Computed values

We ran r²SCAN+rVV10 on the (10-2) surface of Ag2Sn2Te3 (P21/c) and found that its surface energy is 0.36 J m⁻².

When the (201) surface of CsBaSb (Pnma) is calculated with r²SCAN, the surface energy is 0.33 J m⁻².

We ran the free ion's multiplets on garnet Li₃O₁₂Sm₃Te₂ and found that its 300 K effective moment of the f-block ion in the free-ion limit is 1.6 μB.

When NbVAl2 (P4/mmm) is calculated with r²SCAN, the bulk modulus B0 is 143 GPa.

We ran HSE06 on dolomite-type B₂BaO₆Sn and found that its calculated band gap is 5.73 eV.

We ran r²SCAN on a (101)-oriented surface of BeMg₂N₂ (I4/mmm, no. 139) and found that its ionization potential (IP) is 4.48 eV.

We ran r²SCAN on SSc₂ (P-3m1, no. 164) and found that its largest atomic magnetic moment is 0.28 μB, its volume magnetization μ0M is 0.00 T, its unsigned degree of spin polarisation at EF is 0.00 % and its E(lowest non-FM order) − E(FM) is -15 meV per magnetic atom.

We ran HSE06+D3 on SrBi2Te4 (R-3m) and found that its magnetization M is 0.00 μ_B/atom.

We ran r²SCAN+rVV10 on Se₆Si₂SnZr (C2, no. 5) and found that its atomic volume is 26.4 Å3/atom.

When a (0001)-oriented surface of Ba₃BiC₄Cs₄F₃O₁₂Se (P-6m2, no. 187) is calculated with r²SCAN+rVV10, the surface energy is 0.30 J m⁻².

We ran linear response in r²SCAN on SrGaSn (P-6m2) and found that its r2SCAN electron-phonon coupling strength is 0.46.

When the (120) surface of MgBe4Se5 (I-4) is calculated with r²SCAN+rVV10, the surface energy is 0.64 J m⁻².